DFT results

Si2Zr (Cmcm) by r2SCAN+rVV10 → r2SCAN+rVV10 work of adhesion to MgO(001) 0.67 J/m², γ_int with MgO(001) (r2SCAN+rVV10) 2.27 J/m², wetting ratio with the (001) surface of MgO calculated using r2SCAN with rVV10 nonlocal correlation 0.20